cubic yttrium(III) oxide, N substitutional on O, charge +2, spin 1/2, about C1 symmetry, nucleus: O with 4 Y at 2.17 to 2.35 Å, 4.65 Å from the atom with the most spin / PBEsol on HSE06 geometries / isotropic ¹⁷O hyperfine coupling a -1.95 MHz / axial ¹⁷O hyperfine coupling b (A∥ = a + 2b) -1.89 MHz / quadrupole coupling eQVzz/h of ¹⁷O -0.81 MHz / net spin on the atom (in its Voronoi cell) 0.012 electrons
one He atom on free-standing graphene with a six-atom hole (one ring), physisorbed / RPBE-D3(0) on r2SCAN+rVV10 geometries / size of the largest atomic moment that opposes the main one (in its PAW sphere) 0.52 μB / size of the largest atomic moment (in its PAW sphere) 0.52 μB